| crystal | symmetry | system | theory | remark | result |
|---|---|---|---|---|---|
| PdMoP$_{2}$ | #194 | - | GGA-PBEsol | - | density of states within about 0.4 eV of the Fermi level 0.340 states/eV per atom |
| Nb$_{6}$Mo (100) surface | #12 | 10.2 Å thick film | HSE | - | computed band gap 0.00 eV |
| ordered Ga$_{0.8}$Al$_{0.2}$As | #8 | neutral As vacancy (site 3 of 5), periodic cell with 30 atoms | r²SCAN | - | mean outward shift of the defect site's first shell of neighbours -0.216 Å; largest shift of a host atom 0.695 Å |
| ReOCl$_{4}$ | #79 | O-site P, 1 in every 5 substituted | r²SCAN+rVV10 | - | mean distance from the doped site to its nearest neighbour 2.059 Å; change in volume per atom 5.183 % |
| CaMn2NAs | Cmcm | neutral As-on-N antisite, 30-atom cell, from the pure elements | SevenNet-0 (machine-learned potential) | - | defect formation energy 0.79 eV |
| Ir$_{2}$Co$_{2}$NiAl$_{5}$ | - | film, in (110) orientation,, thickness ≈ 8 Å, indexed as {101} in the underlying tetragonal cell, Pt substituted for the outermost Al | BLYP | - | work function 4.48 eV |
| Fe3S | I-4 | - | GAM | - | density of states within about 0.4 eV of the Fermi level 0.824 states/eV per atom; spin polarisation near the Fermi level -40.98 %; largest spin moment on one atom 2.629 μB |
| W$_{4}$Rh$_{5}$Zn | #123 | Rh-site Ag (site 2 of 3), dopant: Ag, 10% | r²SCAN | - | density of states within about 0.4 eV of the Fermi level 0.529 states/eV per atom |
| NbCo$_{4}$Ni | #216 | - | GGA-PBEsol | - | density of states within about 0.4 eV of the Fermi level 1.460 states/eV per atom; spin polarisation near the Fermi level -54.43 %; largest spin moment on one atom 1.007 μB |
| Ba2Sr2SnS5 | Cm | - | GGA-PBEsol | - | volume 28.4 Å³/atom |
| ordered Hg$_{0.5}$Zn$_{0.5}$S$_{0.75}$Te$_{0.25}$ | #156 | - | GGA-PBEsol | - | volume 24.1 Å³/atom |
| Cs$_{2}$PdH$_{4}$ | #136 | neutral H self-interstitial, 28-atom supercell, referenced to the pure elements | LDA | doubtful: it includes the strain energy of another functional's geometry | defect formation energy 0.54 eV |